DFT results

[r2SCAN+rVV10] amorphous Si3N4 with 4.3 NH2 and 4.3 NH per nm², reaction N-H* + Hf(NEtMe)4 → N-Hf(NEtMe)3* + HNEtMe (Hf(NEtMe)4 = tetrakis(ethylmethylamido)hafnium), 2.33 nm² cell (remark: one patch of a glass that a learned potential made; the slab has a lower form): Bader partial charge on the reacting H atom in the transition-state structure = 0.47 e, Bader partial charge on the reacting Hf atom in the transition-state structure = 2.44 e
[r2SCAN+rVV10] amorphous SiO₂ surface bearing 4.1 OH groups per nm², reaction O-H* + SiPh(OMe)3 → O-SiPh(OMe)2* + MeOH (first ligand exchange), 1.45 nm² cell (remark: one patch of a glass that a learned potential made): q_Bader of the reacting H atom at the TS = 0.66 e, q_Bader of the reacting Si atom at the TS = 3.21 e